Simulation summary

Formula; Symmetry; System; Method; Remark; Result
Ho8CoCu8Pb7; Fmm2; -; r2SCAN; "4f moments left out; the magnetic order is undecided"; magnetic moment 0.02 μB per atom
Na8Tl7Ni8(BF4)F44; P1; -; HSE06; the magnetic order is undecided; magnetic moment 0.00 μB per atom
WMoO6; Amm2; Sb on Mo's site; r2SCAN, against HSE06's band edges; -; "EC − ED 1.70 eV; EA − EV 1.08 eV; deepest defect level measured from the nearest band edge 1.08 eV"
pseudobrookite-type MgTi2O5; -; (023) facet; r2SCAN; -; ionization energy 7.13 eV
TlNbOI4; C2; -; r2SCAN+rVV10; -; average volume per atom 32.3 Å³/atom
Ruddlesden-Popper Ba2ZrO4; -; -; r2SCAN+rVV10; -; "position of the hole polaron level relative to the valence band edge 1.54 eV; energy gain upon hole self-trapping 0.469 eV"
CuInGeS4; I-4; -; r2SCAN; -; electronic part of the relative permittivity at the r²SCAN level 6.73
Ca3Pt2Ge3; Cmcm; -; r2SCAN; -; average volume per atom 21.0 Å³/atom
Fe5Al; C2/m; interstitial C; r2SCAN; -; "Eb of one added C atom -0.63 eV; volume occupied by a single inserted C atom 4.9 Å³; net cell magnetic moment change ΔM for one added C atom -1.69 μ_B"
Sr2Ni9Sn; Cmmm; -; r2SCAN; -; average volume per atom 15.0 Å³/atom
ZrBe8Sn7As12P4; P1; -; r2SCANh; -; calculated band gap Eg 1.38 eV
CoAl2; Fd-3m; interstitial F; r2SCAN; -; "Eb of one added F atom 2.15 eV; volume occupied by a single inserted F atom 8.7 Å³; net cell magnetic moment change ΔM for one added F atom 0.00 μ_B"
CrTiNbO6; Pc; -; r2SCAN+U+rVV10; -; magnetic moment 0.00 μB per atom
Cs2UF7; P21/c; (10-2) facet; r2SCAN+rVV10; -; ionization energy 6.48 eV
Mg2Ga2Se2S3; P-3m1; (0001) facet; r2SCAN+rVV10; -; ionization energy 5.74 eV
Cd4BeTe5; I-4; -; r2SCAN+rVV10; -; "Wulff shape elongation 1.01; flatness of the Wulff construction 1; proportion of the equilibrium particle surface occupied by the dominant facet type 66 %; area-averaged γ of the equilibrium crystal shape (ECS) 0.40 J/m2; formation energy of a 5 nm nanoparticle -0.390 eV atom⁻¹; degree of sphericity of the equilibrium crystal habit 0.91"
Li2SrSiTe4; I-42m; -; HSE06+D3; -; "calculated smallest direct band-gap energy Eg,dir 1.11 eV; calculated fundamental gap including spin–orbit effects 1.09 eV; density 4.80 g/cm3; ΔE vs. competing phases 0 meV/atom"
FeNbTe3; P21/m; -; r2SCAN+rVV10; -; formation energy per atom -0.36 eV atom⁻¹
SrIn2P2; P63/mmc; -; HSE06; -; calculated band gap Eg 0.97 eV
Bi2OSe2; P4/nmm; -; r2SCAN+D4; -; bulk elastic modulus 63 GPa
BaAu2; P6/mmm; (10-11) facet; r2SCAN; -; electron work function 2.83 eV
rorisite (CaClF); -; -; r2SCAN+rVV10; -; formation energy per atom -3.60 eV atom⁻¹
Ag8Cu8Hg7CoGe8S32; I-4; -; r2SCAN; -; "maximum magnetic moment on an individual atom 2.34 μ_B; μ0M 0.00 T; E(lowest non-FM order) − E(FM) -1 meV per magnetic atom"
NiV2O6; C2/c; -; r2SCAN+U+rVV10; -; "maximum magnetic moment on an individual atom 1.69 μ_B; μ0M 0.20 T; E(lowest non-FM order) − E(FM) 1 meV per magnetic atom"